Simulation summary

Task: estimate the r²SCAN+rVV10 result for ordered HgTe<sub>0.5</sub>S<sub>0.5</sub> (space group #122).
Answer: shear modulus of elasticity 13 GPa and Young's modulus of elasticity 36 GPa

Q: What does r2SCAN give for TaNiB2 (space group Pnma)?
A: The shear modulus of elasticity is 197 GPa and the Young's modulus of elasticity is 486 GPa.